{"formula": "HfAl2CaO6", "sg": "Imm2", "case": "uniaxially strained by +2.4% along [100]", "xc": "WC", "calculated band gap [eV]": 4.10}
{"formula": "RuZrSr2O6", "sg": "I4/m", "case": "under uniaxial strain of +2.4% in the [001] direction, other dimensions fixed", "xc": "GGA-PBEsol", "calculated band gap [eV]": 0.00}
{"formula": "high cristobalite (silica)", "case": "under uniaxial strain of +2.4% in the [001] direction, other dimensions fixed", "xc": "B3LYP", "calculated band gap [eV]": 7.23, "experiment": "unstrained SiO2 (quartz, P3121): band gap 9.0 eV (approximate)"}
{"formula": "Al2B2N3P", "sg": "P3m1", "xc": "LAK", "calculated band gap [eV]": 1.47}
{"formula": "CSiO4", "sg": "Imm2", "case": "at 7.5 gigapascals", "xc": "LDA", "calculated band gap [eV]": 6.19}
{"formula": "SnFeBa2O6", "sg": "Pmmm", "xc": "GGA-PBEsol", "calculated band gap [eV]": 0.00}
{"formula": "MoW2S3Se3", "case": "nanosheet, +3.6% in-plane uniaxial strain perpendicular to the shortest lattice vector", "xc": "GGA-PBEsol", "calculated band gap [eV]": 1.56}
{"formula": "ordered Mg0.2Zn0.8O", "sg": "Cm", "xc": "rSCAN", "calculated band gap [eV]": 1.60, "experiment": "Mg0.2Zn0.8O (alloy, wurtzite, P63mc): optical gap 3.75 eV (film, 300 K, nominal composition, Mg fraction 0.1725 by EDX, Tauc plot of absorption)"}